Computed values

formula  symmetry  theory  result
MgCoGe2O6  P-1, #2  r²SCAN+U  C24 11.2 GPa; C25 -2.7 GPa; C26 -29.8 GPa; C34 10.1 GPa; C35 -30.7 GPa; C36 -3.1 GPa
Mg3Pt4Al  P4/mmm, #123  DFT-r2SCAN  C11 233 GPa; C12 93.8 GPa; C13 124 GPa; C33 186 GPa; C44 84.3 GPa; C66 65.8 GPa
PtZnAl4  I41/amd, #141  DFT-r2SCAN  C11 155 GPa; C12 82.6 GPa; C13 83.5 GPa; C33 162 GPa; C44 61.8 GPa; C66 64.7 GPa
FeVMoO7  P-1, #2  r²SCAN+U  C11 134 GPa; C12 40.3 GPa; C13 81.6 GPa; C22 124 GPa; C23 46.2 GPa; C33 169 GPa
YCo2Al10  Cmcm, #63  DFT-r2SCAN  C44 74.6 GPa; C55 83.4 GPa; C66 74.4 GPa
La(H2PO2)3 (lanthanum(III) hypophosphite)  P-1, #2  DFT-r2SCAN  C11 61.7 GPa; C12 16.2 GPa; C13 16.4 GPa; C22 73.3 GPa; C23 21.1 GPa; C33 43.5 GPa
Sr8Cr3RuO16  I422, #97  r²SCAN+U  C11 249 GPa; C12 80.7 GPa; C13 78.4 GPa; C33 250 GPa; C44 70.4 GPa; C66 93.3 GPa
CaNi2AsP  I4mm, #107  DFT-r2SCAN  C11 216 GPa; C12 38.5 GPa; C13 66.9 GPa; C33 163 GPa; C44 72.6 GPa; C66 40.5 GPa
RuP3  P-1  DFT-r2SCAN  C44 136 GPa; C55 112 GPa; C66 130 GPa; C14 5.3 GPa; C15 -17.7 GPa; C16 -24.7 GPa
Rh3IrSn4  Pm  DFT-r2SCAN  C44 35.9 GPa; C55 86.0 GPa; C66 101 GPa; C15 0.5 GPa; C25 0.4 GPa; C35 -0.2 GPa
Hf6CrBi2  P-62m, #189  DFT-r2SCAN  C11 178 GPa; C12 97.4 GPa; C13 74.5 GPa; C33 131 GPa; C44 75.1 GPa
B19 MoRh  -  DFT-r2SCAN  C11 537 GPa; C12 163 GPa; C13 192 GPa; C22 533 GPa; C23 157 GPa; C33 490 GPa